Task: estimate the r2SCAN+rVV10 result for a random alloy of Nb3Te2S2 [P63/m].
Answer: average nearest-neighbor distance d(Nb–Te) 2.83 Å and average nearest-neighbor distance d(Nb–S) 2.59 Å

Q: What does r²SCAN give for a random alloy of SrZr0.5Hf0.5O3 [Pnma]?
A: The average nearest-neighbor distance d(Zr–O) is 2.10 Å and the average nearest-neighbor distance d(Hf–O) is 2.09 Å.

Q: What does r2SCAN+rVV10 give for a random alloy of Cu2Ge0.267Sn0.733Te3 [Imm2]?
A: The average nearest-neighbor distance d(Ge–Te) is 2.67 Å and the average nearest-neighbor distance d(Sn–Te) is 2.81 Å.

Task: estimate the r²SCAN result for a random alloy of RuAl0.733Hf0.267 [Pm-3m].
Answer: average nearest-neighbor distance d(Ru–Al) 2.63 Å and average nearest-neighbor distance d(Ru–Hf) 2.69 Å

Q: What does r²SCAN give for a random alloy of V0.5La0.5Pd3 [Pm-3m]?
A: The average nearest-neighbor distance d(V–Pd) is 2.80 Å and the average nearest-neighbor distance d(La–Pd) is 2.93 Å.

Task: estimate the r²SCAN result for a random alloy of GaAs0.964N0.036 [F-43m].
Answer: average nearest-neighbor distance d(Ga–As) 2.45 Å and average nearest-neighbor distance d(Ga–N) 2.06 Å

Task: estimate the r²SCAN result for a random alloy of B0.938Mo0.062P [F-43m].
Answer: average nearest-neighbor distance d(B–P) 1.98 Å and average nearest-neighbor distance d(Mo–P) 2.27 Å

Task: estimate the r²SCAN result for a random alloy of Nb2Ga0.25Sn0.75C [P63/mmc].
Answer: average nearest-neighbor distance d(Nb–Ga) 2.92 Å, average nearest-neighbor distance d(Nb–Sn) 2.95 Å, mean nearest-neighbour Ga–Ga distance 3.17 Å, average nearest-neighbor distance d(Ga–Sn) 3.20 Å and mean nearest-neighbour Sn–Sn distance 3.25 Å

Task: estimate the r2SCAN+rVV10 result for a random alloy of MgTe0.979O0.021 [P63mc].
Answer: average nearest-neighbor distance d(Mg–Te) 2.79 Å and average nearest-neighbor distance d(Mg–O) 2.10 Å

Task: estimate the r2SCAN+rVV10 result for a random alloy of GaSe0.75S0.25 [P63/mmc].
Answer: average nearest-neighbor distance d(Ga–Se) 2.45 Å and average nearest-neighbor distance d(Ga–S) 2.34 Å

Q: What does r²SCAN give for a random alloy of Al3.778B0.222C3 [R-3m]?
A: The average nearest-neighbor distance d(Al–C) is 2.06 Å and the average nearest-neighbor distance d(B–C) is 2.06 Å.

Q: What does r2SCAN+rVV10 give for a random alloy of CdTe0.371Se0.629 [F-43m]?
A: The average nearest-neighbor distance d(Cd–Te) is 2.80 Å and the average nearest-neighbor distance d(Cd–Se) is 2.65 Å.

Task: estimate the r²SCAN result for a random alloy of Sr0.743Ba0.257O2 [I4/mmm].
Answer: average nearest-neighbor distance d(Sr–O) 2.68 Å and average nearest-neighbor distance d(Ba–O) 2.75 Å

Task: estimate the r²SCAN result for a random alloy of W0.5Cr0.5 [Im-3m].
Answer: mean nearest-neighbour W–W distance 2.67 Å, average nearest-neighbor distance d(W–Cr) 2.64 Å and mean nearest-neighbour Cr–Cr distance 2.63 Å

Q: What does r²SCAN give for a random alloy of Cu2HgGe0.867Sn0.133S4 [I-42m]?
A: The average nearest-neighbor distance d(Ge–S) is 2.26 Å and the average nearest-neighbor distance d(Sn–S) is 2.42 Å.

Q: What does r2SCAN+rVV10 give for a random alloy of Hg0.114Zn0.886Se [F-43m]?
A: The average nearest-neighbor distance d(Hg–Se) is 2.63 Å and the average nearest-neighbor distance d(Zn–Se) is 2.45 Å.

Task: estimate the r2SCAN+rVV10 result for a random alloy of Pt0.619Ti0.381Se2 [P-3m1].
Answer: average nearest-neighbor distance d(Pt–Se) 2.52 Å and average nearest-neighbor distance d(Ti–Se) 2.57 Å

Q: What does r²SCAN give for a random alloy of BaTi0.762Sn0.238O3 [Pm-3m]?
A: The average nearest-neighbor distance d(Ti–O) is 2.01 Å and the average nearest-neighbor distance d(Sn–O) is 2.07 Å.

Q: What does r²SCAN give for a random alloy of BeTe0.969S0.031 [F-43m]?
A: The average nearest-neighbor distance d(Be–Te) is 2.45 Å and the average nearest-neighbor distance d(Be–S) is 2.19 Å.

Q: What does r²SCAN give for a random alloy of ScMg0.233Al0.767 [Pm-3m]?
A: The average nearest-neighbor distance d(Sc–Mg) is 3.00 Å and the average nearest-neighbor distance d(Sc–Al) is 2.95 Å.

Task: estimate the r²SCAN result for a random alloy of Ga0.75Mo0.25N [P63mc].
Answer: average nearest-neighbor distance d(Ga–N) 1.96 Å and average nearest-neighbor distance d(Mo–N) 2.09 Å

Q: What does r²SCAN give for a random alloy of Ba0.75Ca0.25Al4 [I4/mmm]?
A: The average nearest-neighbor distance d(Ba–Al) is 3.55 Å and the average nearest-neighbor distance d(Ca–Al) is 3.50 Å.

Task: estimate the r2SCAN+U result for a random alloy of GdV0.75Ti0.25O3 [Pnma].
Answer: average nearest-neighbor distance d(V–O) 2.04 Å and average nearest-neighbor distance d(Ti–O) 1.97 Å

Q: What does r2SCAN+rVV10 give for a random alloy of Hg0.633V0.367Se [F-43m]?
A: The average nearest-neighbor distance d(Hg–Se) is 2.68 Å and the average nearest-neighbor distance d(V–Se) is 2.49 Å.

Task: estimate the r²SCAN result for a random alloy of Cu3V0.5As1.5O8 [P-1].
Answer: average nearest-neighbor distance d(V–O) 1.72 Å and average nearest-neighbor distance d(As–O) 1.70 Å

Q: What does r2SCAN+rVV10 give for a random alloy of PbTe0.886Se0.114 [Fm-3m]?
A: The average nearest-neighbor distance d(Pb–Te) is 3.24 Å and the average nearest-neighbor distance d(Pb–Se) is 3.13 Å.

Task: estimate the r²SCAN result for a random alloy of In1.75Gd0.25O3 [Ia-3].
Answer: average nearest-neighbor distance d(In–O) 2.20 Å and average nearest-neighbor distance d(Gd–O) 2.30 Å

Task: estimate the r²SCAN result for a random alloy of Ca3GeO0.75N0.25 [Pm-3m].
Answer: average nearest-neighbor distance d(Ca–O) 2.37 Å and average nearest-neighbor distance d(Ca–N) 2.34 Å

Task: estimate the r²SCAN result for a random alloy of Pd0.75Rh0.25Te [P63/mmc].
Answer: mean nearest-neighbour Pd–Pd distance 2.87 Å, average nearest-neighbor distance d(Pd–Rh) 2.89 Å, average nearest-neighbor distance d(Pd–Te) 2.81 Å, mean nearest-neighbour Rh–Rh distance 2.94 Å and average nearest-neighbor distance d(Rh–Te) 2.73 Å

Q: What does r²SCAN give for a random alloy of Nb0.733Ti0.267C [Fm-3m]?
A: The average nearest-neighbor distance d(Nb–C) is 2.23 Å and the average nearest-neighbor distance d(Ti–C) is 2.20 Å.

Q: What does r²SCAN give for a random alloy of MgGe0.375Si0.625As2 [I-42d]?
A: The average nearest-neighbor distance d(Ge–As) is 2.43 Å and the average nearest-neighbor distance d(Si–As) is 2.36 Å.

Q: What does r²SCAN give for a random alloy of Cu2Hg0.25Fe0.75SiS4 [Pmn21]?
A: The average nearest-neighbor distance d(Hg–S) is 2.55 Å and the average nearest-neighbor distance d(Fe–S) is 2.34 Å.